First-principles data

Compound & Space group & Case & Theory & Remark & Net spin moment of the cell [μB] & Largest spin moment on one atom [μB] \\
\hline
rhombohedral KB$_{2}$SbO$_{6}$ & R$\bar{3}$ & $\mathrm{Li_{i}}^{×}$, supercell size: 40 atoms & BEEF-vdW & - & 1 & 0.261 \\
tetragonal Cs$_{3}$CoCl$_{5}$ & I4/mcm & $\mathrm{Se_{Cl}}$ (next to 1 Co), 1 of 20 replaced & r2SCAN+rVV10 & - & 13 & 2.641 \\
PtTeCl2 & P21/m & Sb substituting for Pt, 1 in 8 & vdW-DF-cx & - & 0.993 & 0.241 \\
orthorhombic CdZn$_{3}$S$_{2}$Se$_{2}$ & Amm2 & $\mathrm{As_{S}}$ (next to 2 Cd and 2 Zn), 25% As doping & TASK & doubtful: the moment doesn't fit the electron count, so bands are partly filled on this k-mesh & 0.841 & 0.207 \\
monoclinic Cd$_{7}$S$_{3}$SeTe$_{3}$ & Cm & $\mathrm{Bi_{Te}}$ (site 1 of 3), 1 of 9 replaced & DFT (PBEsol) & doubtful & 0.117 & 0.029 \\
tetragonal LiCaN & P4$_{2}$/mmc & $\mathrm{H_{i}}^{×}$, supercell size: 24 atoms & r2SCAN meta-GGA & doubtful & 0.111 & 0.003 \\
cubic HInO$_{2}$ & P2$_{1}$3 & $\mathrm{V_{H}}^{×}$, supercell size: 64 atoms & DFT (PBEsol) & - & 1 & 0.481 \\
orthorhombic Y$_{3}$TaO$_{7}$ & Cmcm & $\mathrm{Sr_{Y}}$ (8-fold site), 1 of 12 replaced & r2SCAN meta-GGA & doubtful: the cell's symmetry or starting geometry may have kept it from a lower structure & 0.339 & 0.158 \\
M-YTaO$_{4}$ & - & $\mathrm{K_{Y}}$, 1 of 8 replaced & r2SCAN+D3(BJ)-ATM & - & 2 & 0.599 \\
tetragonal Be$_{2}$SSe & I$\bar{4}$2d & $\mathrm{As_{S}}$, 1 of 8 replaced & DFT (PBEsol) & doubtful & 0.331 & 0.092 \\
monoclinic CdZn$_{6}$S$_{7}$ & C2 & $\mathrm{Sb_{Zn}}$ (site 3 of 3), 1 of 12 replaced & DFT (PBEsol) & doubtful & 0.500 & 0.146 \\
trigonal In$_{5}$GaSe$_{4}$S$_{2}$ & P3m1 & $\mathrm{P_{S}}$ (site 2 of 2), 1 of 6 replaced & BEEF-vdW & doubtful: the moment doesn't fit the electron count, so bands are partly filled on this k-mesh & 0.878 & 0.180 \\
Heusler HoCu2In & - & Mn atom occupying a Cu lattice site, site fraction 1/16 & r2SCAN meta-GGA & - & 36.66 & 4.125 \\
trigonal AgAlS$_{2}$ & P3m1 & $\mathrm{Sn_{S}}$ (4-fold site), 1 of 18 replaced & r2SCAN+D3(BJ)-ATM & - & 2 & 0.380 \\
tetragonal Rb$_{2}$MnBr$_{4}$ & I4/mmm & $\mathrm{Sr_{Rb}}$, 1 of 8 replaced & r2SCAN meta-GGA & doubtful & 0.116 & 4.390 \\
RuFeTe4 & P2/m & I substituting for Te (3-fold site), 1 in 16 & vdW-DF2 & - & 0.998 & 0.363 \\
C-type Gd$_{2}$O$_{3}$ & - & $\mathrm{Sr_{Gd}}$ (site 1 of 2), 1 of 16 replaced & DFT (PBEsol) & - & 104 & 6.829 \\
tetragonal BaO$_{2}$ & I4/mmm & $\mathrm{B_{O}}$, 1 of 16 replaced & TM & doubtful: the moment doesn't fit the electron count, so bands are partly filled on this k-mesh & 0.779 & 0.143 \\
Cs2Ag2ZrS3Se & P1 & Cl substituting for S (site 1 of 3), 1 in 12 & DFT (PBEsol) & - & 1 & 0.226 \\
rhombohedral LaAlO3 & R-3c & Nb substituting for Al, 1 in 8 & WC & - & 2 & 1.128 \\
NaTl2BiI6 & R3 & Se substituting for I (site 1 of 2), 1 in 18 & DFT (PBEsol) & - & 1 & 0.262 \\
ecandrewsite (ZnTiO$_{3}$) & - & $\mathrm{Hf_{Zn}}$, 25% Hf doping & MS1 & - & 2 & 0.737 \\
In$_{8}$TeS$_{2}$Se$_{5}$ & - & $\mathrm{V_{In}}^{×}$ (site 1 of 8) in a sheet, supercell size: 32 atoms & HSE06 hybrid DFT & doubtful & 0.000 & 0.000 \\
ilmenite NiTiO3 & R-3 & Sn substituting for Ni, 25% Sn & r2SCAN meta-GGA & not the ground state & 6 & 1.675 \\
Cs5Nb2S4Br9 & Immm & neutral Br vacancy (site 3 of 3), 40-atom cell & r2SCAN+D3(BJ) & - & 1 & 0.725 \\
antiferrodistortive SrTiO$_{3}$ & - & $\mathrm{Lu_{Ti}}$, 1 of 8 replaced & OFR2 & doubtful: the moment doesn't fit the electron count, so bands are partly filled on this k-mesh & 0.764 & 0.045 \\
monoclinic Ge$_{2}$SnF$_{8}$ & C2/m & $\mathrm{O_{F}}$ (site 3 of 3), 1 of 24 replaced & DFT-LDA & - & 1 & 0.480 \\
tetragonal PbTiO$_{3}$ & P4mm & $\mathrm{Ru_{Ti}}$, 1 of 8 replaced & r2SCAN+rVV10 & - & 2 & 1.107 \\
wurtzite InP & - & $\mathrm{Mn_{In}}$, 1 of 18 replaced & r2SCAN meta-GGA & - & 4 & 4.002 \\
NaIn2BiI6 & R3 & neutral In vacancy (site 1 of 2), 30-atom cell & DFT (PBEsol) & doubtful: the moment doesn't fit the electron count, so bands are partly filled on this k-mesh & 0.550 & 0.101 \\
monoclinic AlSCl & P2$_{1}$/m & $\mathrm{Cl_{i}}^{×}$, supercell size: 48 atoms & optB86b-vdW & doubtful & 0.001 & 0.000 \\
rhombohedral RbK2LaBr6 (rubidium potassium lanthanum bromide) & R3, #146 & Va_La^0 defect, supercell size: 40 atoms & MS1 & - & 2.996 & 0.379 \\